r²SCAN gives C on Si's site next to Si on C's site in 4H-SiC (space group P63mc) (4H polytype, charge 0, Cs symmetry, local vibrational mode: the 4th highest of 4, mainly a stretch of C-C, in a phonon gap) a fraction of the mode's kinetic energy on one C atom 1.67 Å from the defect C atom of 0.57, a fractional contribution of the defect's carbon atom to the kinetic energy of the mode of 0.10, a fraction of the mode's kinetic energy on one C atom 1.66 Å from the defect C atom of 0.05 and a fraction of the mode's kinetic energy on one C atom 1.65 Å from the defect C atom of 0.03.